Computed values

| Compound | Space group | Functional | Lattice constant a [Å] | Lattice constant b [Å] | Lattice constant c [Å] | Cell angle β [degrees] |
|---|---|---|---|---|---|---|
| Ba$_2$V$_4$Te$_3$O$_{18}$ | C2/c | LAK | 20.036 | 5.720 | 14.881 | 99.27 |